DFT results

MACE-MPA-0 (machine-learned potential) gives InNa3O2 (Pmmm) a volume of 17.8 Å^3/atom.

DFT-HSE06 gives Ti3VO8 (P63mc) a net spin moment of 0.08 μ_B/atom.

PET-OMat-S (machine-learned potential) predicts that W2CoNi (Pmmm) has a formation energy of 0.06 eV atom⁻¹.

Experiment gives unstrained YFe2 (cubic, Fd-3m) an ordered moment of 1.77 μB (for Fe, from net magnetization and neutron Y moment). RPBE predicts that YFe2 (Fd-3m) (lattice parameters set to ZrFe2 values) has an average DOS within approximately ±0.2 eV of the Fermi level of 0.780 states/eV per atom, a spin polarization P close to the Fermi level of 1.39 % and a maximum site-projected spin moment of 1.554 μB.

DFT-PBE gives PdPtTe2 (P-3m1) (under uniaxial strain of -1.2% in the [1-100] direction) a volume of 22.5 Å^3/atom.

PBE+U gives V3Sn2O9 (Cc) a formation energy of -2.17 eV atom⁻¹.

PBE+D3(BJ) gives SnO (Pmn21) (-0.5% uniaxial strain along [001]) (remark: doubtful) a cell parameter along the b axis of 5.730 angstrom, a unit cell dimension c of 3.848 angstrom and a maximum first-shell O–neighbour separation r_max of 2.170 angstrom.

DFT (LDA) gives GeS (R3m) (-3% equibiaxial strain in (0001), other strain components zero) a min. optical phonon freq. at Γ (imag. as negative) of 109.5 cm-1.

DFT-PBE predicts that Cd6PAs3 (R-3m) has a volume of 26.6 Å^3/atom.

Experimentally, AgCd (Pm-3m) has a band gap of 0 eV (metallic, no gap). DFT-r2SCAN predicts that AgCd (P4/mmm) (remark: doubtful: it relaxed to a cell whose proportions differ from the given one's by over 8%) has a calculated Eg of 0.00 eV.

PET-OMat-S (machine-learned potential) predicts that hcp Zn (P63/mmc) (under uniaxial strain of -1% in the [0001] direction) (remark: doubtful: it relaxed to a cell whose proportions differ from the given one's by over 8%) has a min. optical phonon freq. at Γ (imag. as negative) of 67.99 cm-1.

DFT-PBE gives ScInN2 (R-3m) (under uniaxial strain of +1.5% in the [0001] direction) (remark: doubtful) an electron band mass of 0.68 m_0.

r2SCAN+rVV10 predicts that ReSSe (R3m) has a volume of 19.0 Å^3/atom.

DFT-r2SCAN gives Ca3VO4F (I4/mcm) a maximum site-projected spin moment of 1.720 μB.

PET-OMat-S (machine-learned potential) gives EuGe2 (P6/mmm) ((0001) biaxial strain, ε = +1%) a volume of 24.7 Å^3/atom.

DFT-PBE predicts that rhombohedral BaTiO3 (R3m) (under uniaxial strain of -2.4% in the [1-100] direction) has a strain averaged over the two transverse directions of 0.902 %.

HSE06@PBE gives Mg2CdZnSe4 (C2/m) a calculated Eg (direct) of 1.286 eV.

DFT-PBEsol gives FeTaO4 (F222) (uniaxial ε_[100] = +1.6%, ε⊥ = 0) an average nearest-neighbor distance of 1.975 angstrom, a d_min(Fe–first shell) of 1.982 angstrom and a maximum first-shell Fe–neighbour separation r_max of 2.121 angstrom.

DFT-PBEsol predicts that Cd2MnS3 (Imm2) (+2.25% uniaxial strain along [010], other dimensions held) has a net spin moment of 0.83 μ_B/atom.

DFT-PBE predicts that NbAs (I41md) ((100) biaxial strain, ε = +3%) has a total energy per atom referenced to zero strain of 22.44 meV per atom and a half-trace of the in-plane stress tensor (compression negative) of 6.597 GPa.

DFT (LDA) gives Al2GaAs3 (I-4m2) ((110) biaxial strain, ε = +2%) (remark: doubtful) an electron band mass of 0.08 m_0.

DFT-r2SCAN predicts that BaSrZr2O6 (P4/mmm) (at 6 GPa) has a volume of 14.1 Å^3/atom.

SevenNet-l3i5 (machine-learned potential) predicts that CoPtNi2Si4 (Pm) has a B0 of 165 GPa.

DFT-PBE predicts that SbPbPO6 (P312) (remark: without LO-TO splitting) has a top zone-centre optical mode of 708 cm-1.